Q: What does LAK on r2SCAN geometries give for an In atom (neighbours O at 2.09, 2.12, 2.20, 2.20, 2.27 and 2.29 Å; nearest metal Ga at 3.05 Å; 3.47 Å from the defect) at an O vacancy holding one H (charge 0; as H on metal; the missing O was bonded to 1 In, 1 Ga and 2 Zn; nearest metals Ga at 1.9 Å, Zn at 2.4 Å, Zn at 2.5 Å, In at 2.9 Å and Ga at 3.4 Å) in InGaZnO$_{4}$ quenched into the amorphous state at 270 K ps⁻¹ (remark: a learned potential made the glass; this form is never the stable one in HSE06)?
A: The s-orbital spin population in the atom's PAW sphere is 0.002 electrons, the p-projected spin density integrated over the atomic PAW sphere is 0.004 electrons and the local d spin magnetization in the PAW sphere is 0.001 electrons.